PBEsol on r²SCAN+rVV10 geometries run on substrate-free Hf₀.₅Zr₀.₅O₂ film 8 cation layers thick, cut parallel to the (011) plane of the monoclinic P21/c crystal, Hf and Zr in alternate planes, with 4 H2O taken up on each face per 38 Å² cell (remark: not checked against measurements) finished: E_rel w.r.t. monoclinic P21/c bulk and H₂O(g) at 0 K = -174.4 meV per cation
HSE06 on r²SCAN+rVV10 geometries run on a free-standing (100) film of 6 cation layers cut from antipolar orthorhombic (Pbca) ZrO2, indexed on a 10.1 × 5.3 × 5.1 Å cell, with 3 H2O taken up on each face per 27 Å² cell (remark: not checked against measurements) finished: E_rel w.r.t. monoclinic P21/c bulk and H₂O(g) at 0 K = -33.1 meV per cation, parent bulk phase energy with the monoclinic (P21/c) bulk set to zero = 55.1 meV per cation
one-shot HSE06 on r²SCAN+rVV10 orbitals and geometries run on substrate-free HfO₂ film 8 cation layers thick, cut parallel to the (1̄01) plane of the monoclinic P21/c crystal, with 1 H2O taken up on each face per 35 Å² cell (remark: not checked against measurements) finished: E_rel w.r.t. monoclinic P21/c bulk and H₂O(g) at 0 K = 169.9 meV per cation